Simulation summary

formula  space group  case  theory  remark  result
CoNbO$_{4}$  C2/m  (100)-oriented surface, 17.3 Å slab  DFT (PBEsol)  -  mean nearest-neighbour (NN) spacing 1.821 Å; z$_{max}$ − z$_{min}$ of the slab's atomic positions 18.16 Å; minimum interatomic distance 1.702 Å
antifluorite potassium hexachloroplatinate  -  (111)-oriented surface, 5.8 Å slab  DFT (PBE)  -  mean nearest-neighbour (NN) spacing 2.553 Å; z$_{max}$ − z$_{min}$ of the slab's atomic positions 2.719 Å; minimum interatomic distance 2.350 Å
zinc-blende aluminum nitride  -  (110)-oriented surface, 6.2 Å slab  DFT (PBE)  -  mean nearest-neighbour (NN) spacing 1.834 Å; z$_{max}$ − z$_{min}$ of the slab's atomic positions 4.649 Å; minimum interatomic distance 1.796 Å
B$_{3}$N$_{2}$P  Imm2  (100)-oriented surface, 5.5 Å slab  DFT-LDA  -  mean nearest-neighbour (NN) spacing 1.557 Å; z$_{max}$ − z$_{min}$ of the slab's atomic positions 4.946 Å; minimum interatomic distance 1.466 Å
NiSi  Pmmn  (010) surface, 8.2 Å film  DFT (PBEsol)  -  mean nearest-neighbour (NN) spacing 2.305 Å; z$_{max}$ − z$_{min}$ of the slab's atomic positions 6.527 Å; minimum interatomic distance 2.264 Å
yttrium niobate  P2$_{1}$  (100)-oriented surface, 15.3 Å slab  DFT (PBEsol)  -  mean nearest-neighbour (NN) spacing 1.995 Å; z$_{max}$ − z$_{min}$ of the slab's atomic positions 14.72 Å; minimum interatomic distance 1.816 Å
SnGeSeTe  R3m  (11-20) surface, 4.2 Å film  DFT (PBE)  -  mean nearest-neighbour (NN) spacing 2.703 Å; z$_{max}$ − z$_{min}$ of the slab's atomic positions 2.036 Å; minimum interatomic distance 2.601 Å
In$_{2}$AlP$_{3}$  P3m1  (11-20)-oriented surface, 6.2 Å slab  DFT (PBE)  -  mean nearest-neighbour (NN) spacing 2.453 Å; z$_{max}$ − z$_{min}$ of the slab's atomic positions 4.704 Å; minimum interatomic distance 2.335 Å
hcp lanthanum  -  (0001)-oriented surface, 11.9 Å slab  r2SCAN meta-GGA  -  mean nearest-neighbour (NN) spacing 3.591 Å; z$_{max}$ − z$_{min}$ of the slab's atomic positions 8.942 Å; minimum interatomic distance 3.591 Å
CrMo$_{3}$C$_{2}$N$_{2}$  P-3m1  (11-20)-oriented surface, 4.2 Å slab  DFT (PBEsol)  -  mean nearest-neighbour (NN) spacing 2.010 Å; z$_{max}$ − z$_{min}$ of the slab's atomic positions 2.652 Å; minimum interatomic distance 1.947 Å
α-NaAlO2  R-3m  (11-20) surface, 7.2 Å film  DFT (PBEsol)  -  mean nearest-neighbour (NN) spacing 1.962 Å; z$_{max}$ − z$_{min}$ of the slab's atomic positions 6.433 Å; minimum interatomic distance 1.765 Å
Ba$_{2}$Ag$_{2}$CS  P-6m2  (11-20)-oriented surface, 6.4 Å slab  DFT (PBEsol)  -  mean nearest-neighbour (NN) spacing 2.557 Å; z$_{max}$ − z$_{min}$ of the slab's atomic positions 5.805 Å; minimum interatomic distance 2.079 Å
ordered MnPS$_{1.5}$Te$_{1.5}$  Cm  nanosheet, 1 layer thick  rev-vdW-DF2  -  mean nearest-neighbour (NN) spacing 2.316 Å; vertical distance between the top and bottom atoms 3.335 Å; lattice parameter along the a axis 6.383 Å
MoSSe  P3m1  nanosheet, number of layers: 5  r2SCAN+D3(BJ)  -  mean nearest-neighbour (NN) spacing 2.445 Å; vertical distance between the top and bottom atoms 28.60 Å; average interlayer distance d 6.346 Å
PtPdSi2  Pmc21  (010) surface, 6.1 Å film  DFT (PBE)  -  mean nearest-neighbour (NN) spacing 2.393 Å; z$_{max}$ − z$_{min}$ of the slab's atomic positions 4.782 Å; minimum interatomic distance 2.362 Å
GeTi$_{2}$O$_{6}$  C2  (001)-oriented surface, 11.9 Å slab  DFT (PBEsol)  -  mean nearest-neighbour (NN) spacing 1.737 Å; z$_{max}$ − z$_{min}$ of the slab's atomic positions 11.46 Å; minimum interatomic distance 1.637 Å
epsilon-indium monoselenide  -  nanosheet, number of layers: 2  PBE+D3(BJ)  -  mean nearest-neighbour (NN) spacing 2.660 Å; vertical distance between the top and bottom atoms 13.70 Å; average interlayer distance d 8.322 Å
rock-salt lead telluride  -  (001)-oriented surface, 9.7 Å slab  r2SCAN meta-GGA  -  mean nearest-neighbour (NN) spacing 3.170 Å; z$_{max}$ − z$_{min}$ of the slab's atomic positions 6.450 Å; minimum interatomic distance 3.114 Å
Hf$_{4}$PtS$_{8}$Se$_{2}$  Cm  nanosheet, number of layers: 2  PBE+D3(BJ)  -  mean nearest-neighbour (NN) spacing 2.513 Å; vertical distance between the top and bottom atoms 9.158 Å; average interlayer distance d 5.864 Å
ScNbSi$_{4}$  Amm2  (010)-oriented surface, 3.6 Å slab  DFT (PBE)  -  mean nearest-neighbour (NN) spacing 2.471 Å; z$_{max}$ − z$_{min}$ of the slab's atomic positions 3.008 Å; minimum interatomic distance 2.364 Å
L12 Ni3Fe  Pm-3m  (111) surface, 8.2 Å film  DFT (PBE)  -  mean nearest-neighbour (NN) spacing 2.453 Å; z$_{max}$ − z$_{min}$ of the slab's atomic positions 6.073 Å; minimum interatomic distance 2.432 Å
titanium monosilicide  Cmmm  (010)-oriented surface, 8.4 Å slab  DFT (PBE)  -  mean nearest-neighbour (NN) spacing 2.641 Å; z$_{max}$ − z$_{min}$ of the slab's atomic positions 6.284 Å; minimum interatomic distance 2.640 Å
iron tetraboride  Pnnm  (010)-oriented surface, 13.2 Å slab  DFT (PBEsol)  -  mean nearest-neighbour (NN) spacing 1.745 Å; z$_{max}$ − z$_{min}$ of the slab's atomic positions 12.60 Å; minimum interatomic distance 1.636 Å
L12 PtNi$_{3}$  Pm-3m  (111)-oriented surface, 8.4 Å slab  DFT (PBE)  -  mean nearest-neighbour (NN) spacing 2.542 Å; z$_{max}$ − z$_{min}$ of the slab's atomic positions 6.348 Å; minimum interatomic distance 2.524 Å
ordered LiTa$_{0.5}$Nb$_{0.5}$O$_{3}$  R-3  -  DFT (PBE)  doubtful: the cell's symmetry or starting geometry may have kept it from a lower structure  mean nearest-neighbour (NN) spacing 1.998 Å; minimum interatomic distance 1.996 Å
indium antimonide  -  (10-10)-oriented film, roughly 12 Å in thickness, outermost Sb sites occupied by As  DFT (PBEsol)  -  mean nearest-neighbour (NN) spacing 2.714 Å; vertical distance between the top and bottom atoms 9.332 Å; substituent–host nearest-neighbor distance in the film 2.564 Å
IrPtSi$_{2}$  Pmc2$_{1}$  (010)-oriented surface, 12.2 Å slab  DFT (PBE)  -  mean nearest-neighbour (NN) spacing 2.394 Å; z$_{max}$ − z$_{min}$ of the slab's atomic positions 10.91 Å; minimum interatomic distance 2.351 Å
lithium zinc phosphide  -  (110)-oriented film, roughly 14 Å in thickness, outermost Li sites occupied by Cu  DFT (PBE)  -  mean nearest-neighbour (NN) spacing 2.438 Å; vertical distance between the top and bottom atoms 12.50 Å; substituent–host nearest-neighbor distance in the film 2.328 Å
2H-tungsten disulfide  P6$_{3}$/mmc  nanosheet, number of layers: 2  rev-vdW-DF2  -  mean nearest-neighbour (NN) spacing 2.417 Å; vertical distance between the top and bottom atoms 9.384 Å; average interlayer distance d 6.228 Å
WPtNi  Imm2  (010)-oriented surface, 5.6 Å slab  DFT (PBEsol)  -  mean nearest-neighbour (NN) spacing 2.568 Å; z$_{max}$ − z$_{min}$ of the slab's atomic positions 3.672 Å; minimum interatomic distance 2.563 Å
ordered TiPtGe$_{0.5}$Si$_{0.5}$  R3m  (11-20)-oriented surface, 8.3 Å slab  r2SCAN meta-GGA  -  mean nearest-neighbour (NN) spacing 2.480 Å; z$_{max}$ − z$_{min}$ of the slab's atomic positions 6.456 Å; minimum interatomic distance 2.397 Å
CsLaNF  R3m  (11-20)-oriented surface, 3.9 Å slab  DFT (PBE)  -  mean nearest-neighbour (NN) spacing 2.430 Å; z$_{max}$ − z$_{min}$ of the slab's atomic positions 2.571 Å; minimum interatomic distance 2.152 Å